r2SCAN+rVV10 run on hydroxylated (101) face of α-cristobalite SiO₂ with 4.9 OH nm⁻² present as single silanols, band of the skeletal bend at N bonded to two C, Hf and Zn (mixed with the skeletal bend at Hf bonded to three N and O; Zn-N stretch of N bonded to two C, Hf and Zn; one mode per cell) at the reacting site after the step Zn-O-H* + Hf(NMe2)4 → Zn-O-Hf(NMe2)3* + HNMe2 (earlier: ZnMe2 binds at O-H and loses Me as CH4, then H2O replaces the grafted group's Me with OH, releasing CH4), 1.6 nm² surface cell (remark: not checked against measurements; the product may have lower forms) finished: IR intensity per cell from the dynamic dipole normal to the surface = 3.6 km/mol
r2SCAN with half a core hole run on amorphous Ga-Zn oxide (Ga:Zn = 5:1), O atom (neighbours Ga at 1.83 Å (which has 4 O), Zn at 1.91 Å (4 O), Ga at 1.91 Å (5 O)), defect-free, quenched sample 3, 1 eV broadening, energy scale calibrated to ZnO's measured peak (remark: such values missed their lab check; a learned potential made the glass) finished: photon energy at which the O K-edge absorption cross section first reaches 0.25 Mb = 532.36 eV, centroid energy of the O K-edge absorption spectrum between 528 and 548 eV = 539.24 eV, 1st peak energy in O K-XANES (of 4 peaks) = 535.5 eV, energy of the 2nd of 4 peaks in the O K-edge XANES = 538.6 eV, hν at O K-edge XAS peak 3 of 4 = 541.5 eV, O K-edge XANES peak energy (peak 4 of 4) = 543.9 eV
HSE06 on r2SCAN geometries run on a-GaZnO (Ga:Zn = 2:1), O atom (bonded to 3 Ga at 1.82 to 2.19 Å), quenched structure 4, no defects (remark: such values missed their lab check; a learned potential made the glass) finished: ¹⁷O NMR quadrupolar coupling parameter C_Q = 5.75 MHz
PBEsol run on antipolar orthorhombic Hf₀.₅Zr₀.₅O₂ (Pbca) with 6.25% of the cations replaced by Y and 3.12% of the anions by H, unstressed, disorder represented by a single Hf₁₅Zr₁₅Y₂O₆₂H₂ quasirandom cell (remark: not checked against measurements) finished: relative energy with respect to the ferroelectric Pca2_1 phase = -10.2 meV per formula unit
r²SCAN run on amorphous Ga-Zn oxide (Ga:Zn = 1:2), O atom (bonded to 1 Ga and 2 Zn; 3.38 Å from the defect) at an O vacancy (charge 0; the missing O was bonded to 3 Ga; nearest metals Ga at 1.4 Å, Ga at 1.7 Å, Ga at 2.4 Å, Zn at 3.4 Å and Zn at 3.7 Å) (remark: not checked against measurements; a learned potential made the glass; includes a lasting rearrangement of the glass; with the core hole its sign may differ) finished: initial-state O 1s core-level shift (CLS) from the mean O binding energy in the defect-free film = -0.20 eV, change in the atom's initial-state O 1s binding energy on introducing the defect = -0.29 eV
optB88-vdW on rev-vdW-DF2 geometries run on pristine RuO₂(110), ordered monolayer of the phosphonic acid C6H7O3P (R-PO(OH)2 → RPO3H* + H*, R = phenyl, H* on a surface anion), areal density 2.55 nm⁻², 1-molecule supercell (remark: not checked against measurements; r2SCAN+rVV10's magnetism here may be an artefact; noisy by about 0.05 eV) finished: bare-surface work function Φ_0 = 5.75 eV
HISS run on β-Si₃N₄, H–vacancy complex (Hᵢ–V_{N}), 3-fold Si-coordinated N site, mean distance 1.73 Å, total magnetic moment 0 μB for q = 0 and 1 μB for q = -1, metastable configuration for q = -1 (remark: one charge is never the lowest (negative U); such values missed their lab check) finished: energy released on relaxing charge state 0 from the equilibrium geometry of charge state -1 to its own = 0.95 eV, Huang–Rhys factor in charge state 0, starting from the geometry of charge state -1 = 18, accepting-mode phonon energy ħΩ for charge state 0, along the 0/-1 configuration coordinate = 45 meV, energy released on relaxing charge state -1 from the equilibrium geometry of charge state 0 to its own = 0.89 eV, Huang–Rhys factor in charge state -1, starting from the geometry of charge state 0 = 17, accepting-mode phonon energy ħΩ for charge state -1, along the 0/-1 configuration coordinate = 44 meV
r2SCAN + T-matrix and Boltzmann transport run on zinc-blende ZnSe (F-43m, cubic), Fe in an interstitial position, defect charge +1, spin moment 3 μ_B, concentration 1·10²⁰ cm⁻³, neglecting scattering by free electrons and holes (remark: this method missed its lab check on dopants that give free carriers; the defect's scattering is probably a little low; leaves out scattering by the defect's spin or reorientation) finished: k_L (T = 300 K, boundary scattering length 20 nm) = 3.45 W/mK, k_L (T = 300 K, boundary scattering length 100 nm) = 6.33 W/mK, k_L (T = 300 K, boundary scattering length 1000 nm) = 10.2 W/mK
rev-vdW-DF2 run on clean (110) surface of molybdenum, band of the antisymmetric C-H stretch of CH3 bonded to Si (2 modes per cell) at the reacting site before the step Cl* + SiMe3* → SiMe3Cl (earlier: SiMe3Cl dissociates at its bond to Cl), 1.1 nm² surface cell (remark: such values missed their lab check in r2SCAN+rVV10) finished: intensity-weighted band centre (harmonic) = 2999 cm^-1
r2SCAN+rVV10 run on hydroxylated monoclinic HfO₂ (-111) facet with 2.3 terminal OH and 2.3 μ-OH groups per nm², Cl atom (bonded to In) of intact adsorbed InCl3, adsorption density 0.76 nm⁻² finished: r(Cl-In) = 2.35 Å, Δz above the uppermost heavy atom of the adsorbate-free surface = 2.7 Å
r2SCAN with half a core hole run on amorphous In-Ga-Zn-O (In:Ga:Zn = 1:4:1), O atom (neighbours Ga at 1.80 Å (which has 4 O), In at 2.07 Å (6 O), Zn at 2.09 Å (5 O)), pristine, quenched model 7, 1 eV broadening, energies calibrated against the measured ZnO peak (remark: such values missed their lab check; a learned potential made the glass) finished: O K-edge XANES peak energy (peak 5 of 5) = 546.5 eV
ωB97M-V/SMD//B3LYP-D4 run on the aqueous cleavage of the Si-O bond of Si(C2H5)(CH3)2-OSiH3 (a cluster model of a silylated oxide or low-k film) by F⁻, 3 further explicit waters, etchant at 1 mol/L, associative path (remark: this method missed its lab check) finished: gas-phase electronic energy component of the Gibbs free energy of activation at 25 °C = -30.1 kJ/mol, implicit solvation contribution to the free energy barrier at 25 °C = 46.4 kJ/mol, ZPE contribution to ΔG‡ at 25 °C = 12.1 kJ/mol, thermal enthalpy contribution to the Gibbs free energy of activation at 25 °C = -3.2 kJ/mol, −TΔS‡ at 25 °C = 63.7 kJ/mol
DD-r2SCAN run on 4H-SiC (P63mc), P on Si's site next to a vacancy of C, on the hexagonal site of Si and the quasi-cubic site of C, net spin 1 μB at charge 0 and 0 μB at charge -1 (remark: such values missed their lab check) finished: energy released on relaxing charge state 0 from the equilibrium geometry of charge state -1 to its own = 0.57 eV, Huang–Rhys factor in charge state 0, starting from the geometry of charge state -1 = 18, accepting-mode phonon energy ħΩ for charge state 0, along the 0/-1 configuration coordinate = 28 meV, energy released on relaxing charge state -1 from the equilibrium geometry of charge state 0 to its own = 0.60 eV, Huang–Rhys factor in charge state -1, starting from the geometry of charge state 0 = 14, accepting-mode phonon energy ħΩ for charge state -1, along the 0/-1 configuration coordinate = 38 meV
HSE06 on r2SCAN geometries run on AlAs (F-43m, cubic), recoiling Al atom, individual trajectory, 144-atom cell, T = 0 K, struck atom bound to 4 As atoms and given 24.8 eV of kinetic energy, directed about 3° from [100] and 53° from the direction of a bonding partner, As atom 4.3 Å forward along the recoil axis at a lateral offset of 1.8 Å (remark: not checked against measurements) finished: stored energy of the relaxed damage = 6.75 eV
r2SCAN+rVV10 run on anatase polymorph of TiO₂ doped substitutionally with 1 Ga (for Ti) and interstitially with 1 H per 16 formula units, minimum-energy configuration among those examined, symmetry P1, at zero applied stress, ideal anatase axes ordered a ≤ b (remark: this method missed its lab check) finished: ratio of the soft-mode dielectric strength to the ionic permittivity along c = 0.57
r²SCAN run on Ge3N4 (P63/m), β-Si3N4-type structure, in shear on (01-10) along [0001], other stresses relaxed (remark: this method missed its lab check) finished: τ_ideal (true shear stress, first peak) = 12.8 GPa, ratio of ideal shear strength to shear modulus = 0.178